r2SCAN predicts that GdPd2O4 in I41/a has a ρ of 8.53 g/cm³, a cohesive energy per atom of 5.13 eV/atom and a density of states at the Fermi level of 0.46 per eV per atom.
PBE predicts that Sc3Zr2Sn3B in No. 193 has a ρ of 6.00 g/cm³, a formation energy with respect to competing phases of 137 meV per atom, a cohesive energy per atom of 5.08 eV/atom and a density of states at the Fermi level of 0.82 per eV per atom.
r2SCAN+U gives WF3 in No. 221 a ρ of 5.67 g/cm³ and a formation energy with respect to competing phases of 32 meV per atom.
PBE predicts that CsMgAlF6 in No. 74 has a ρ of 3.71 g/cm³, a formation energy with respect to competing phases of -40 meV per atom and a cohesive energy per atom of 4.84 eV/atom.
r2SCAN+rVV10 predicts that K5Na3Pt4As8 in No. 38 has a ρ of 6.29 g/cm³, a formation energy with respect to competing phases of 43 meV per atom, a cohesive energy per atom of 3.41 eV/atom and a density of states at the Fermi level of 0.11 per eV per atom.
r2SCAN+rVV10 gives SrLu2O2F4 in No. 14 a ρ of 7.28 g/cm³, a formation energy with respect to competing phases of 13 meV per atom and a cohesive energy per atom of 6.48 eV/atom.
r2SCAN+rVV10 gives Li2CdI4 in No. 160 a ρ of 4.50 g/cm³, a formation energy with respect to competing phases of 46 meV per atom and a cohesive energy per atom of 2.52 eV/atom.
r2SCAN gives LiBiO3 in No. 52 a ρ of 7.18 g/cm³, a formation energy with respect to competing phases of 12 meV per atom and a cohesive energy per atom of 3.81 eV/atom.
r2SCAN+U gives FeVMoO7 in No. 2 a ρ of 3.63 g/cm³.
r2SCAN predicts that Na6Fe4O9 in P-1 has a ρ of 3.37 g/cm³, a formation energy with respect to competing phases of 27 meV per atom and a cohesive energy per atom of 4.39 eV/atom.
r2SCAN gives NaMgAs in F-43m a ρ of 2.96 g/cm³, a formation energy with respect to competing phases of 83 meV per atom and a cohesive energy per atom of 2.59 eV/atom.
r2SCAN predicts that NaMn5O8 in No. 8 has a ρ of 4.57 g/cm³, a formation energy with respect to competing phases of 42 meV per atom and a cohesive energy per atom of 4.90 eV/atom.
r2SCAN gives NaAgS in P4/nmm a ρ of 4.31 g/cm³ and a cohesive energy per atom of 2.96 eV/atom.
r2SCAN gives Zr2Fe3Be in No. 194 a ρ of 7.03 g/cm³, a formation energy with respect to competing phases of 18 meV per atom, a cohesive energy per atom of 5.05 eV/atom and a density of states at the Fermi level of 0.23 per eV per atom.
r2SCAN predicts that Zr2Tl3C in No. 194 (treated as non-magnetic) has a ρ of 10.00 g/cm³, a cohesive energy per atom of 4.58 eV/atom and a density of states at the Fermi level of 0.64 per eV per atom.
r2SCAN gives Ti3Cu in No. 221 a ρ of 5.53 g/cm³, a cohesive energy per atom of 4.45 eV/atom and a density of states at the Fermi level of 1.318 per eV per atom.